Ti2NbVSi3Pd in Pmm2, superlattice with a 1 + 1 repeat; optB86b-vdW; density of states within about 0.4 eV of the Fermi energy: 0.681 states/eV per atom